Simulation summary

Crystal & Symmetry & System & Functional & Remark & Result \\
\hline
AgBi₃O₄Br₂(110) surface & #38 & 5.9 Å film & HSE06 & - & calculated Eg 3.13 eV \\
Nb₂Cu & - & film with its surfaces parallel to the (101) planes, about 8 Å thick & r2SCAN & - & electronic DOS in a window of about ±0.2 eV centered on the Fermi energy 1.181 states/eV per atom \\
MnPt₂Zn₈(001) surface & #71 & 10.5 Å film & PBEsol+DMFT & not the ground state & largest persistent d-electron local moment in the paramagnet 2.794 μ_B; maximum short-time (τ = 0) d-shell moment 3.084 μ_B \\
Pb2SnSSe2 & Cm & - & PBEsol & - & lattice parameter along the a axis 7.325 Å; b-axis lattice constant 4.229 Å; unit cell dimension c 10.36 Å; calculated density 7.480 g cm⁻³; ⟨dNN⟩ 2.966 Å; average distance d_avg from Se to the 6 nearest atoms 3.023 Å \\